Simulation summary

| compound | space group | theory | largest principal Born charge of W [e] |
|---|---|---|---|
| YWO4 | Cmmm | derived from Berry phases for the Born charges (r²SCAN+U) | 8.06 |